Computed values

HSE06 gives AsPdRu [F-43m] a density of electronic states g(E) within roughly 0.4 eV on either side of the Fermi level of 0.413 states/eV per atom, a modulus of rigidity (Hill average) of 76.44 GPa, a modulus of elasticity (Hill average) of 203.9 GPa, an elastic stiffness c11 of 358.1 GPa, an elastic stiffness c12 of 127.5 GPa and an elastic stiffness c44 of 57.72 GPa.
PBEsol gives a neutral V_As center (5-fold site) in As2CsInMg [C2/m] (30-atom supercell, referenced to the pure elements) a defect formation enthalpy ΔH_f of 2.28 eV.
LDA predicts that SrNb2O6 [P-31m] has an electron effective mass m* of 1.40 m_0.
r²SCAN predicts that a (100) slab of HfNb2Sn [P21/m] (film 8.5 angstroms in thickness) has a work function Φ of 3.84 eV.
PBEsol+D3(BJ) predicts that a (100) slab of As4Ga5P [Imm2] (film 6.0 angstroms in thickness) has a CBM depth below vacuum of 4.79 eV.
SCAN predicts that C2MoTa [P-6] has a density of electronic states g(E) within roughly 0.4 eV on either side of the Fermi level of 0.295 states/eV per atom.
r²SCAN predicts that Ba2In2O5 [C2/m] has an electron effective mass m* of 0.32 m_0.
r²SCAN+D3(BJ)-ATM+SOC gives the (100) surface of Sc2ZrAl5 [I4/mmm] (6.1 Å film) a density of electronic states g(E) within roughly 0.2 eV on either side of the Fermi level of 0.621 states/eV per atom.